1. clean Cu(111) surface, reaction Hf(MeCp)2Me2 → Hf(MeCp)Me2* + MeCp* (Hf(MeCp)2Me2 = dimethylbis(methylcyclopentadienyl)hafnium), 1.48 nm² cell: r²SCAN+rVV10 (remark: the saddle may be that of another motion) Bader atomic charge of the Cu atom taking part in the reaction, at the transition state 0.09 e, Bader atomic charge of the Hf atom taking part in the reaction, at the transition state 2.18 e